Simulation summary

crystal & symmetry & system & theory & remark & result & expt. \\
\hline
C1 S14 & R-3m & - & r2SCAN+D3(BJ) & - & lattice constant a 10.73 Å; lattice constant c 11.54 Å; density 1.995 g/cm³; mean distance to the nearest neighbour 1.957 Å; shortest distance from C to its first shell of neighbours 1.552 Å; longest distance from C to its first shell of neighbours 1.552 Å & a = 10.668, c = 11.551 Å (rhombohedral, single crystal, X-ray diffraction) \\
V3PdCu & I4mm & +3% biaxial strain in the (001) plane, other dimensions held & DFT (r2SCAN) & - & density of states within about 0.2 eV of the Fermi level 0.846 states/eV per atom; energy relative to the unstrained cell 28.66 meV/atom; mean in-plane stress, positive in tension 11.02 GPa & - \\
ordered Sn0.5Si3.5Ge3C & R3m & (0001)-plane biaxial strain: +1.6% & DFT-PBEsol & - & calculated band gap 0.00 eV & - \\
B1 zirconium mononitride & - & - & DFT-PBEsol & - & density of states within about 0.4 eV of the Fermi level 0.316 states/eV per atom; shear modulus (Hill average) 164.1 GPa; Young's modulus (Hill average) 409.4 GPa; Poisson's ratio (Hill average) 0.247; longitudinal speed of sound in a polycrystal 8.130 km/s; transverse speed of sound in a polycrystal 4.710 km/s & shear modulus = 160 GPa, Young's modulus = 510 GPa (fcc), Poisson's ratio = 0.25 \\
intermetallic Ni6Mn5Fe & C2/m & - & BEEF-vdW & doubtful: it includes the strain energy of another functional's geometry & energy of formation 0.05 eV per atom & - \\
PtTaNbTe6 & Cm & +3% biaxial strain in the (001) plane, other dimensions held & HSE12s & - & density of states within about 0.2 eV of the Fermi level 0.183 states/eV per atom & - \\
intermetallic Y2ScRu9 & R-3m & - & SevenNet-0 (machine-learned potential) & - & lowest optical phonon at the zone centre (negative if imaginary) 37.68 cm⁻¹ & - \\
Mo2Ag2NiAl3 & P4mm & - & HISS & - & calculated band gap 0.00 eV & - \\
intermetallic Pt2ZnGa2 & P-3m1 & - & DFT-PBEsol & - & lattice constant a 4.217 Å; lattice constant c 5.192 Å; density 12.35 g/cm³; mean distance to the nearest neighbour 2.514 Å & - \\
AlScGe2O7 & C2 & - & revTPSS & - & hole mass (harmonic mean over directions) 3.378 m_e & - \\
CrB-type YSi & Cmcm & +1.5% shear strain between [001] and [010] & DFT (r2SCAN) & - & density of states within about 0.2 eV of the Fermi level 0.479 states/eV per atom; mean Fermi velocity 4.691 10⁵ m/s; energy relative to the unstrained cell 0.835 meV/atom; shear stress 0.802 GPa & - \\
NaNdTa2O6 & Fm-3m & - & MACE-MPA-0 (machine-learned potential) & without LO-TO splitting & top optical phonon 792 cm⁻¹ & - \\
MoW3Co8 & P-4m2 & - & DFT-PBEsol & - & net moment 0.12 μB per atom & - \\
rock-salt cadmium(II) oxide & - & - & optB88-vdW & - & density of states within about 0.2 eV of the Fermi level 0.235 states/eV per atom; mean Fermi velocity 2.221 10⁵ m/s & - \\
intermetallic VFe5Al4 & P4/mmm & - & SevenNet-l3i5 (machine-learned potential) & - & volume 11.8 Å³ per atom & - \\
intermetallic CdNi5 & P-62m & - & MACE-MPA-0 (machine-learned potential) & - & bulk modulus 126 GPa & - \\
intermetallic Ca4MgIn3 & R-3m & - & DFT-PBEsol & without LO-TO splitting & top optical phonon 205 cm⁻¹ & - \\
Pt1 S1 Se1 & R3m & R3m ordering, 50% unlike pairs & r2SCAN+D3(BJ) & - & density 8.319 g/cm³; mean distance to the nearest neighbour 2.438 Å & - \\
rock-salt GaP & Fm-3m & - & HSE12s & - & calculated band gap 0.00 eV & GaP (phase not stated): band gap = 2.25 eV (300 K, thermal band gap) \\
Co2CuAl4 & C2/m & - & DFT-PBEsol & - & net moment 0.10 μB per atom & - \\
strontium magnesium iron oxide (Sr3MgFe2O9) & P-3m1 & (0001)-plane biaxial strain: -1.5% & LAK & - & mean electron mass 0.62 electron masses & - \\
ordered Sn0.5Si0.5O2 & F-43m & - & hybrid DFT (HSE06) & - & lowest optical phonon at the zone centre (negative if imaginary) -111.3 cm⁻¹ & - \\
intermetallic Ru2CoAl2 & I4/mmm & - & DFT (r2SCAN) & - & net moment 0.63 μB per atom & - \\
Ta2Cr & I4/mmm & - & DFT-PBEsol & - & volume 15.5 Å³ per atom & - \\
I1 In1 O6 Pb1 & P312 & - & DFT (r2SCAN) & - & mean electron mass 0.50 electron masses & - \\
C4 Si1 Ta2 Zr4 & C2/m & at p = 2 GPa & DFT (r2SCAN) & - & lattice constant a 5.838 Å; lattice constant b 10.05 Å; lattice constant c 5.834 Å; density 8.376 g/cm³; mean distance to the nearest neighbour 2.274 Å; shortest distance from Si to its first shell of neighbours 2.394 Å & - \\
calcium manganese phosphide (CaMn2P2) & I4/mmm & (001)-plane biaxial strain: -0.5% & DFT-PBEsol & - & strain normal to the (001) plane 0.570 % & - \\
kyanite (Al2SiO5) & - & - & hybrid DFT (HSE06) & - & calculated band gap 7.72 eV & band gap = 9.4 eV (kyanite, 300 K, normal-incidence specular reflectance) \\
Ba2 S2 Se2 Sn1 & P2_1/m & - & DFT (r2SCAN) & - & volume 32.0 Å³ per atom & - \\
hafnium palladium silicide (HfPd3Si4) & Pm & - & DFT-PBEsol & - & energy of formation -0.47 eV per atom & - \\
potassium hafnium tantalum oxide (K2HfTaO6) & I4/mmm & - & DFT-PBEsol & - & volume 13.4 Å³ per atom & - \\
CSe2 (carbon diselenide) & Pnma & - & r2SCAN+D3(BJ) & - & volume 29.2 Å³ per atom & - \\